Computed values

compound, space group, system, functional, remark, result
ordered AlSb₀.₇₅As₀.₂₅, "P-43m, no. 215", "Br_Sb center, ordered alloy", r2SCAN+rVV10 with HSE06 band edges, "spin-orbit coupling matters here, and is left out", trap level E_t − E_v (2+/0) 0.91 eV; trap depth E_c − E_t (2+/0) 0.52 eV
α-Al₂O₃, -, "(La_Al–Cuᵢ) defect complex, charge +3, spin 1, about C1 symmetry, nucleus: Cu with 6 O at 1.87 to 1.93 Å and 1 Al at 2.27 Å, part of the defect and with the most spin", PBEsol on HSE06 geometries, "transition-metal guests' couplings missed their lab check; the orbital term is left out, and may be large", ⁶³Cu anisotropic hyperfine constant b (A∥ = a + 2b) -8.97 MHz
polar orthorhombic (Pca21) HfO2 with La on 6.25% of the cation sites and compensating vacancies on 1.56% of the O sites, -, "clamped to the polar phase's (111) plane at -3% biaxial strain, in its own lowest orientation, one quasi-random Hf30La2O63 cell", DFT-LDA, not checked against measurements, "min(a_pc, b_pc, c_pc) 4.973 Å; b_pc (a_pc ≤ b_pc ≤ c_pc) 5.014 Å; maximum pseudocubic lattice parameter 5.148 Å"
arsenic on the gallium site near the interface of Al₂O₃ on cation-terminated In₀.₅Ga₀.₅As(001), -, "0.6 Å from interface 1 toward the In₀.₅Ga₀.₅As bulk, top cation-terminated (001) In₀.₅Ga₀.₅As/Al₂O₃ boundary, bonds to 2 As + 2 O", hybrid DFT (HSE06), one site in one model, "M_tot (spin) for charge state -1 1 μB; nearest-neighbour distance of the As atom (As–O), q = -1 1.862 Å; IAO atomic charge of As for the defect in charge state -1 0.49 e; largest atomic Hirshfeld spin population, on As, charge state -1 0.50 μB"
hexagonal ZnO (P63mc) in which Ge substitutes for 2.08% of the Zn (dopant concentration 8.8×10²⁰ cm⁻³), -, "periodic impurity array (q = 0), undoped r2SCAN latt. params., site sym. 3m, w/o SOC", DFT (r2SCAN), not checked against measurements, "band velocity at the Fermi surface normalized to the undoped band's (corrected for the dopant array's band folding) 0.99; spectral weight of the unfolded band at the Fermi surface 93 %; Ge character of the band at the Fermi surface 2.6 %; site-projected band weight at the Fermi surface (replaced atom, before doping) 0.9 %"
amorphous InGaZnO4 of low density (5.53 g/cm³), -, "In atom (with a share of the trapped electrons; neighbours O at 2.09, 2.23, 2.31 and 2.42 Å; nearest metal Zn at 2.79 Å; 1.69 Å from the defect) at an O vacancy with one H 2.7 Å away (charge -1; as H on metal; the missing O was bonded to 2 In and 1 Zn; the metals nearest to the vacant site are Zn at 1.7 Å, In at 1.7 Å, In at 2.3 Å, Zn at 3.2 Å and In at 3.3 Å)", DFT (r2SCAN), "not checked against measurements; a learned potential made the glass; metals trap two of the electrons, and in HSE06 such forms are almost never as stable as charge +1; without the cell's charged background, about 0.2 eV higher per unit of positive charge; with the core hole its sign may differ", "initial-state indium 1s core-electron binding energy minus its mean value in the film without defects 0.07 eV; In 1s binding energy shift without final-state effects, relative to the same atom in the absence of the defect 0.03 eV"
α-cristobalite SiO2(101) with 2.4 OSiMe3 and 2.4 OH per nm², -, "O atom (in C5H5F3O2; bonded to C, and to Si of the surface; accepting an H bond from O) of reacted trifluoroacetylacetone (enol) (turned into C6H8F3O2 (with CH3 from the slab, on Si)), coverage 0.61 per nm²", r2SCAN ΔSCF on r2SCAN+rVV10 geometries, "its lab check passed, but had no case like this; one of several forms of this termination; other products may be lower", "O 1s BE (vs. E_vac of the adsorbate-free surface, one-point calibration to experiment) 537.02 eV; XPS chemical shift of O 1s from the substrate component -0.25 eV; initial-state O 1s chemical shift referenced to the substrate signal 0.08 eV; O 1s XPS shift due to final-state effects, measured from the substrate's own peak -0.33 eV"
bare Nb(110) surface, -, "reaction WCl5 → WCl4* + Cl* (dissociative adsorption), surface supercell of 1.23 nm²", RPBE//r2SCAN+rVV10, r2SCAN+rVV10 missed its lab check on barriers, "surface reaction barrier from the adsorbed reactant, E_act 0.07 eV; transition state energy with respect to the isolated reactants -4.84 eV"
the gas-phase dissociation Zr(NHtBu)(OMe)3 → Zr(NHtBu)(OMe)2 + OCH3, -, -, ωB97M-V//ωB97X-D3(BJ), not checked against measurements, bond dissociation energy D_0 4.84 eV
diffusion of the pair of substitutional P and a vacancy on Ni sites along the coincidence interface of NiAl(110) with Si-terminated 3C-SiC(111), -, "commensurate 10:14 interface supercell, rotated 10.9°, SiC strained 1.4%/-0.6%", DFT (PBEsol), the same calculation in r2SCAN missed its lab check; an idealized interface; a path might leave an antisite behind, "[1-10] migration barrier 2.92 eV; migration barrier along the easiest direction, referenced to bulk 0.97 eV; migration barrier in the easiest direction minus the bulk's, plus the segregation energy -0.55 eV"
bare GaAs(110) surface, -, "surface Ga atom (bonded to 2 As, and to 2 O of the adsorbate; 0.3 Å below the adsorbate-free surface's top heavy atom) beside intact adsorbed RuO4, adsorption density 0.74 nm⁻²", HSE06 ΔSCF on r2SCAN+rVV10 geometries, "its lab check passed, but had no case like this; partly dissociated, with a bond stretched by over 18%; a bond of the surface opens", XPS chemical shift of Ga 2p3/2 from the substrate component 0.00 eV
amorphous Al₂O₃/bixbyite In₂O₃(001) heterostructure containing a near-interface N_O center with extra H, -, "2.5 Å deep in bixbyite-phase In₂O₃, relative to interface 1", hybrid DFT (HSE06), one site in one model; the passivant doesn't stay bonded at the defect; includes a wider rearrangement of the stack; an unsure charge correction; its depth differs with its charge; this method missed its lab check, +6/+5 thermodynamic transition level with respect to the VBM of bixbyite In₂O₃ 1.30 eV; +5/0 thermodynamic transition level with respect to the VBM of bixbyite In₂O₃ 1.69 eV
bare W(110), -, "ordered monolayer of the carboxylic acid C8H8O2 (R-COOH → RCOO* + ½ H2, R = benzyl), 3.54 molecules per nm², 1 per cell", optB88-vdW on rev-vdW-DF2 geometries, not checked against measurements, grafting energy per molecule from the vapour onto the ungrafted surface (favourable when negative) -2.88 eV
the aqueous cleavage of the In-O bond of In(OH)2(H2O)-OIn(OH)2(H2O) (a cluster model of In2O3) by HF, -, "3 further explicit waters, etchant at 1 mol/L, a path on which the metal first binds the new group", PBE0-D3(BJ)/SMD//B3LYP-D4, "this method missed its lab check; includes the metal's uptake of water; the metal may hold too few waters; forms with a further bridge, which can be much lower, were left out", "G(TS1) − G(separated reactants) for In–F formation at 25 °C -20.4 kJ mol⁻¹; relative free energy of TS2 at 25 °C (In-O cleavage, separated reactants taken as zero) -40.0 kJ mol⁻¹"
a-In–Ga–Zn–O with cation ratio In:Ga:Zn = 3:2:1, -, "O atom (neighbours In at 2.10 Å (which has 6 O), In at 2.18 Å (6 O), In at 2.19 Å (5 O), In at 2.64 Å (6 O)), sample 8, generated by quenching, no defect introduced, smeared by 1 eV, energy axis anchored to the peak position measured for ZnO", LAK with a full core hole on r2SCAN geometries, such values missed their lab check; a learned potential made the glass, O K-edge onset energy (σ = 0.25 Mb) 531.18 eV; center of mass of the O K-edge XAS spectrum between 528 and 548 eV 538.19 eV; O K-edge XAS peak position (1st of 3 peaks) 532.7 eV; photon energy of O K-edge absorption peak 2 of 3 536.3 eV; oxygen K-edge NEXAFS peak position (3rd peak out of 3) 539.9 eV
Al₃Sc, "Pm-3m, no. 221", "P randomly substituted for Al, defect-to-lattice-site ratio 2.9:100, corresponding to 4% of the aluminum positions", r2SCAN on PBEsol geometries, -, approx. Sc share of PDOS(E_F) 66 %; approx. Al share of PDOS(E_F) 31 %; approx. P share of PDOS(E_F) 3 %
amorphous ternary oxide containing indium and gallium in a mole ratio of 1 to 5, -, "Ga atom (bonded to 5 O; 3.12 Å from the defect) at interstitial H (charge -1; as H on metal; nearest metals Ga at 1.5 Å, Ga at 2.6 Å, Ga at 2.7 Å, In at 2.8 Å and Ga at 3.1 Å)", DFT (r2SCAN), "not checked against measurements; a learned potential made the glass; usually not the lowest form at this charge; includes a lasting rearrangement of the glass; without the cell's charged background, about 0.2 eV higher per unit of positive charge; with the core hole its sign may differ", "initial-state gallium 1s core-electron binding energy minus its mean value in the film without defects -0.09 eV; Ga 1s binding energy shift without final-state effects, relative to the same atom in the absence of the defect 0.10 eV"
a-In–Ga–Zn–O with cation ratio In:Ga:Zn = 3:1:1, -, "O atom (bonded to 3 In and 1 Zn; 2.97 Å from the defect) at an O vacancy (charge 0; the missing O was bonded to 2 In and 1 Ga; nearest metals In at 1.4 Å, Ga at 1.8 Å, In at 2.9 Å, In at 3.3 Å and Zn at 3.5 Å)", LAK on r2SCAN geometries, such values missed their lab check; a learned potential made the glass; includes a lasting rearrangement of the glass, ¹⁷O quadrupole coupling C_Q (eQV_zz/h) -3.49 MHz
ZB InP, -, "(Mg_In–P_In) defect complex, charge 0, C1 symmetry, local vibrational mode: the 12th highest of 12 found about its light atoms, in a phonon gap", DFT (r2SCAN), further local modes may be missing, fractional contribution to the mode kinetic energy from one P neighbor 2.25 Å from the defect's P 0.03; angular deviation from ⟨110⟩ of the motion of the phosphorus atom in the defect 19 deg
a-In–Ga–Zn–O with cation ratio In:Ga:Zn = 2:1:3, -, "O atom (bonded to 1 In and 3 Zn at 1.94 to 2.27 Å), pristine structure from quench run 3", r2SCAN with semicore states, such values missed their lab check; a learned potential made the glass, ¹⁷O quadrupole coupling C_Q (eQV_zz/h) 1.03 MHz
amorphous SiOₓ with x = 1.5 (modelled as Si44O66), -, "reaction Si-O + HCl → Si-Cl + H-O of one molecule with one Si-O bond, at one 1.66 Å bond picked for a low transition state, with the attacked Si bonded to 2 O and 2 Si, and the leaving O to 2 Si at an angle of 145° to the bond, in the product", r2SCAN+rVV10, the glass is a bond-switching model, Bader charge on the attacked Si atom 1.43 e; partial charge (Bader) on the leaving O -1.47 e; partial charge (Bader) on the molecule's Cl -0.74 e; Bader charge of the transferred hydrogen 0.66 e
a-La₂Si₂O₇, -, "reaction Si-O + HBr → Si-Br + H-O of one molecule with one Si-O bond, for one 1.66 Å Si–O bond chosen for its low-energy transition state, attacked Si coordinated by 4 O, leaving O by 2 Si, Si–O–Si angle 123°", r2SCAN+rVV10, this method missed its lab check on reaction energies; a learned potential made the glass; other bonds change too; the search is unsure in glasses with a metal, "reaction free energy ΔG (T = 25 °C, p = 1 bar for each gas) 0.93 eV; reaction free energy ΔG (T = 400 °C, p = 1 bar for each gas) 1.54 eV; reaction free energy ΔG (T = 900 °C, p = 1 bar for each gas) 2.33 eV"
monoclinic HfO₂, -, "Os_Hf center, charge -1, spin 1/2, about C1 symmetry, nucleus: O with 3 Hf at 2.07 to 2.12 Å, 2.69 Å from the atom with the most spin", r2SCAN on HSE06 geometries, in a test radical the isotropic part was over 25% off the all-electron value, a_iso(¹⁷O) -36.3 MHz; uniaxial hyperfine constant b of the oxygen-17 nucleus (A∥ = a + 2b) -7.65 MHz
the gas-phase dissociation Ru(vtms)(CO)4 → Ru(vtms)(CO)3 + CO, -, vtms: vinyltrimethylsilane, B2GP-PLYP-D3(BJ)//ωB97X-D3(BJ), not checked against measurements, bond dissociation energy D_0 1.36 eV
amorphous ternary oxide containing gallium and zinc in a mole ratio of 1 to 5, -, "Zn atom (bonded to 4 O; 3.72 Å from the defect) at an O vacancy (charge 0; the missing O was bonded to 1 Ga and 2 Zn; nearest metals Zn at 1.6 Å, Zn at 1.6 Å, Ga at 2.4 Å, Zn at 2.7 Å and Zn at 2.8 Å)", HSE06 on r2SCAN geometries, such values missed their lab check; a learned potential made the glass, C_Q (e²qQ/h) of ⁶⁷Zn 27.2 MHz
a-In–Ga–Zn–O with cation ratio In:Ga:Zn = 3:1:2, -, "In atom (with a share of the trapped electrons; neighbours O at 2.15, 2.17, 2.23 and 2.23 Å; nearest metal In at 2.78 Å; 4.21 Å from the defect) at interstitial H (charge -1; as a hydroxyl; nearest metals Ga at 2.3 Å, Zn at 2.5 Å, In at 2.6 Å, In at 2.8 Å and Zn at 2.8 Å)", LAK ΔSCF on r2SCAN geometries, "not checked against measurements; a learned potential made the glass; it may ionize in a larger cell; metals trap two of the electrons, and in HSE06 such forms are almost never as stable as charge +1; without the cell's charged background, about 0.2 eV higher per unit of positive charge", In 3d XPS binding energy shift vs. the mean over In atoms in the defect-free film -0.64 eV
ordered In₀.₂₅Al₀.₇₅As, "P-43m, no. 215", "Mg_In center, ordered alloy", DD-RSH-CAM + a hydrogenic model with r2SCAN's band mass, this method missed its lab check, trap level E_t − E_v (0/-) 0.09 eV; trap depth E_c − E_t (0/-) 2.17 eV
a-In–Ga–Zn–O with cation ratio In:Ga:Zn = 1:1:4, -, "Ga atom (neighbours O at 1.83, 1.85 and 1.87 Å; H at 1.63 Å; nearest metal Zn at 2.97 Å; 1.63 Å from the defect) at an O vacancy holding two H (charge 0; as two H on metals; the missing O was bonded to 1 In, 1 Ga and 2 Zn; nearest metals Ga at 1.8 Å, Zn at 2.1 Å, In at 2.4 Å, Zn at 2.6 Å and Ga at 3.3 Å)", DFT (r2SCAN), "such values missed their lab check; a learned potential made the glass; the sign means little, as η is near 1", ⁷¹Ga NMR quadrupolar coupling parameter C_Q -6.1 MHz; η (EFG) 0.89
the reaction CH3CH2CHC* → CH3CHCHC* + H* on Al/Cu-terminated η2-CuAl(001) (axes b < c < a), -, -, RPBE//rev-vdW-DF2, -, energy barrier for the surface reaction from the adsorbed initial state 1.23 eV
the reaction CH3CH2I* → CH3CHI* + H* on Rh(111) precovered with 2.5 Me-amd per nm², -, "1.57 nm² cell, Me-amd: N,N'-dimethylacetamidinate", RPBE//rev-vdW-DF2, not checked against measurements, ΔE_rxn (species adsorbed separately) 1.51 eV
NiAl, "Pm-3m, no. 221", "isolated [100] nanowire with a diameter of 2.33 nm, made, 104 atoms/cell, cell formula Al₅₂Ni₅₂", RPBE on rescaled r2SCAN geometries, -, Fermi-level DOS per atom 0.494 states/(eV atom)
wurtzite GaN, -, "Ru_Ga center, charge -1, spin 2, about Cs symmetry, nucleus: N with 3 Ga at 1.89 to 1.91 Å and 1 Ru at 2.16 Å, 2.16 Å from the atom with the most spin", DD-PBE0 on HSE06 geometries, the ground state is unsure, isotropic ¹⁴N hfcc 5.01 MHz; nitrogen-14 anisotropic hyperfine parameter (A∥ − a)/2 0.84 MHz; ¹⁴N NQCC -0.88 MHz; net spin within the atom's Voronoi cell 0.161 electrons